formula, symmetry, system, theory, remark, result
Gd₂Pd₂O₇, Fd3̄m, neutral O vacancy, HSE, -, vacancy-induced change in total magnetic moment 0.00 Bohr magnetons
Gd₆Y₆Al₁₆Si₃O₄₈, R3, -, r²SCAN, the magnetic order is undecided, net magnetization 0.00 μ_B/atom
HgZnGa3As3Se2, Cm, -, r²SCAN, -, volume per atom 23.9 A^3/atom
(100)-oriented Cr₈Se₁₃ surface, C2/m, slab: large, RPBE, relaxed again to an a axis 7% longer than its try's, RPBE ΔE_ads(*H) -0.18 eV; *OH adsorption energy ΔE from RPBE 0.95 eV; difference in adsorption energy (H minus OH) calculated with the RPBE functional -1.14 eV
Ba₂BiAlS₅, Pnma, -, r²SCAN+rVV10, -, net magnetization 0.00 μ_B/atom
KBa₃Hf₂NbO₁₀, Amm2, -, "a learned potential, on slabs that it relaxed and DFT didn't", -, "average surface energy of the equilibrium crystal shape from slabs relaxed with a machine-learned potential rather than DFT 0.76 J/m^2; percentage area of the dominant form in the equilibrium habit, from slabs optimised with a machine-learned interatomic potential and not DFT 57 %; flatness of the equilibrium crystal shape from slabs relaxed with a machine-learning potential rather than DFT 2.47; equilibrium crystal shape (ECS) elongation from MLFF-relaxed slabs without DFT relaxation 1.13; equilibrium morphology sphericity (slabs optimised by ML potential, not by DFT) 0.75"
MgGa₃SnP₅, P1, -, HSE, -, calculated minimum vertical gap between the valence and conduction bands 2.30 eV; calculated band gap with SOC 2.24 eV
Ba₆Ga₁₀Al₂O₂₃(O₂), C2, gap: HSE06, the Bethe-Salpeter equation (on r²SCAN's bands), -, "BSE binding energy of the lowest singlet exciton 1.731 eV; energy separation from S1 to the first bright excitonic state 1342 meV; energy spacing from the lowest singlet exciton (S1) to the first nondark one 0.000 meV; first bright exciton's total oscillator strength 0.48 per nm³; oscillator strength f of the lowest-energy bright exciton, maximized over light polarization 1.4 per nm³; exciton singlet–triplet splitting 1078.4 meV"
Ti2HSe, P4/nmm, -, r²SCAN+rVV10, -, formation energy per atom -0.85 eV/atom
BaTm2Se4, Pnma, -, r²SCAN+rVV10, -, bulk modulus K 60 GPa
(0001)-oriented Hg₄Zr₉N₆ surface, R3̄m, -, r²SCAN, -, work function 4.35 eV
TiV₂MoO₁₀, P2₁, -, G0W0 with the Bethe-Salpeter equation (from r²SCAN), -, lowest direct exciton energy (G0W0+BSE) 2.85 eV; calculated excitonic binding energy entering the optical bandgap 0.51 eV
KGd(CO3)2, Pmc21, -, "PBEsol, at the ground state's structure", -, estimated depth of the Ce³⁺ 5d level below the conduction band edge 0.50 eV
(100)-oriented Ag₂ZnSiTe₄ surface, I4̄, -, r²SCAN, perhaps lowered by a distortion, surface energy σ 0.35 J/m^2
barium nickel niobate, P6₃/mmc, -, "PBEsol, with faces that a learned potential relaxed and DFT didn't", -, E_form of a 5 nm particle from MLFF-relaxed slabs not re-relaxed in DFT -2.568 eV/atom
(110)-oriented beta-sodium gallate surface, -, -, r²SCAN, may be polar, surface energy σ 1.28 J/m^2